Compound & Space group & Functional & E$_f$ [eV atom⁻¹] \\
\hline
Cs2TlHgBr2Cl4 & I4/mmm & r2SCAN+rVV10 & -1.44 \\
NaLi$_3$SiO$_4$ & I4/m & r2SCAN & -2.50 \\
Sr$_2$Hg$_2$U$_3$O$_{12}$ & P$\bar{3}$m1 & r2SCAN & -2.90 \\
Li$_2$CN$_2$ & I4/mmm & r2SCAN & -0.71 \\
Mg2Sn(CN2)N2 & I-4m2 & HSE06 & -0.43 \\
Na$_5$Li$_5$Sb$_2$ & P$\bar{3}$m1 & r2SCAN & -0.39 \\
HfGeTe & P4/nmm & rev-vdW-DF2 & -0.69 \\
Na$_2$Sn$_2$O$_3$ & R32 & r2SCAN & -1.52 \\
K2CrCl6 & I4/mmm & r2SCAN+rVV10 & -1.76 \\
Zr$_2$AsSe & R$\bar{3}$m & r2SCAN & -1.29 \\
Au$_2$PbSb & P$\bar{6}$m2 & r2SCAN+rVV10 & -0.05 \\
CaBiI & P4/nmm & r2SCAN+rVV10 & -1.22 \\
RbCl3 & I4/mcm & r2SCAN & -1.19 \\
Na$_3$AuPo$_2$ & R$\bar{3}$c & r2SCAN+rVV10 & -0.69 \\
B2NdRh3 & P6/mmm & r2SCAN+rVV10 & -0.73 \\
BaSrBr$_4$ & Pmc2$_1$ & r2SCAN+rVV10 & -2.49 \\